DFT results

crystal; space group; functional; enthalpy of formation [eV/atom]
SnCSi; Imm2; r2SCAN+SOC; 0.58
ZrIrPtAu; Pmmm; HSE06; -0.81